Simulation summary

According to DFT (LDA), trigonal C1 N5 V6 (P-3m1) has an energy of formation of -1.25 eV per atom.
At the vdW-DF3-opt2 level, trigonal C5 Mo2 Si2 Ti1 (P3m1) shows an energy of formation of 0.08 eV per atom.
At the DFT-r2SCAN level, monoclinic C1 Ge6 Si1 (Pm) (remark: doubtful: it includes the strain energy of another functional's geometry) shows an energy of formation of 0.30 eV per atom.
According to DFT-r2SCAN, trigonal Hg2 Mg1 Se6 Zn3 (P3m1) has an energy of formation of -0.72 eV per atom.